Formula; Space group; System; Method; Electronic density of states near the Fermi level (within about 0.2 eV) [states/eV per atom]
NbCoSi; P-62m; +2.25% shear strain between [0001] and [1-100]; SCAN; 0.705